Simulation summary

monoclinic Gd₂O₃ was studied in DFT-PBEsol, where its minimum distance from Gd to any other atom equals 2.215 Å.